[GGA-PBEsol] Ag_4 supported on non-terminated Si(100) with a p(2×2) buckled-dimer structure, lowest form found, unreacted with the surface (remark: the same calculation in r2SCAN+rVV10 missed its lab check): energy per atom relative to the bulk metal = 0.22 eV, binding energy per atom against free atoms (positive if bound) = 2.87 eV, energy to split into adsorbed clusters of 2 and 2 atoms = 0.66 eV
[GGA-PBEsol] adsorbed gold cluster of 4 atoms on the clean Ti-terminated TiN(111) surface, lowest form found, unreacted with the surface (remark: the same calculation in r2SCAN+rVV10 missed its lab check; the slab's magnetism may be an artefact): energy per atom relative to the bulk metal = -0.87 eV, binding energy per atom against free atoms (positive if bound) = 4.61 eV, energy to split into adsorbed clusters of 2 and 2 atoms = 0.15 eV